Computed values

Ir2NiCu2Al5 (Amm2), (010) surface, 8.3 Å film; DFT-HSE06 (remark: doubtful: it includes the strain energy of another functional's geometry); surface energy 1.48 J/m2
(101)-oriented Sr4IrAu surface (P4/mmm), 4.2 Å thick layer; PET-OMat-S (machine-learned potential); surface energy 0.33 J/m2
SrNiCuZn (R3m), Al on the Zn site, 1 out of 8; vdW-DF2; density of states within about 0.4 eV of the Fermi level 0.489 states/eV per atom
Y3C (Immm), Ca on the Y site (site 1 of 2), 1 out of 27; r2SCAN+SOC (remark: doubtful: it includes the strain energy of another functional's geometry); substitution energy 0.57 eV